Calculated properties

Task: estimate the optB88-vdW//rev-vdW-DF2 result for MoOI adsorbed on Mo(321) (remark: the same calculation in rev-vdW-DF2 missed its lab check on binding energies).
Answer: adsorption free energy in the harmonic approximation at 200 °C and 10 Pa -5.89 eV, adsorption free energy in the harmonic approximation at 300 °C and 10 Pa -5.60 eV and adsorption free energy in the harmonic approximation at 400 °C and 10 Pa -5.30 eV

Q: What does optB88-vdW//rev-vdW-DF2 give for SiH3CH3/t-MoSi2(112) (Si-terminated) (remark: the same calculation in rev-vdW-DF2 missed its lab check on binding energies)?
A: The adsorption free energy in the harmonic approximation at 200 °C and 10 Pa is 0.66 eV, the adsorption free energy in the harmonic approximation at 300 °C and 10 Pa is 0.86 eV and the adsorption free energy in the harmonic approximation at 400 °C and 10 Pa is 1.06 eV.

Q: What does RPBE//rev-vdW-DF2 give for adsorbed CH3NC(CH3)NCH2 on Ru(10-15) (remark: the same calculation in rev-vdW-DF2 missed its lab check on binding energies)?
A: The adsorption free energy in the harmonic approximation at 200 °C and 10 Pa is -0.87 eV, the adsorption free energy in the harmonic approximation at 300 °C and 10 Pa is -0.57 eV and the adsorption free energy in the harmonic approximation at 400 °C and 10 Pa is -0.28 eV.